compound	system	method	remark	adsorption energy relative to that on the clean surface (positive = destabilized) [eV]
MoCl5 adsorbed on Mo(321) already carrying 5.4 Si adatoms per square nanometre	simulation cell of 1.11 nm² in the surface plane	RPBE//rev-vdW-DF2	the same calculation in rev-vdW-DF2 missed its lab check on clean surfaces; an adsorbed state may be short-lived; it may split as it lands; the clean surface was searched harder than the layer	2.37